Computed values

PET-MAD-S 1.6 (machine-learned potential) gives magnesium boronitride [P4/mmm, No. 123] (+0.75% biaxial strain in the (100) plane) an energy relative to the unstrained cell of 1.190 meV/atom and a mean in-plane stress, positive in tension of 2.345 GPa.

PET-OMat-S (machine-learned potential) gives IrCo$_2$Ni [I4/mmm, No. 139] an elastic constant C44 of 140.4 GPa, a Poisson's ratio (Hill average) of 0.166, a longitudinal speed of sound in a polycrystal of 4.496 km/s, a transverse speed of sound in a polycrystal of 2.846 km/s and an elastic Debye temperature of 409.8 K.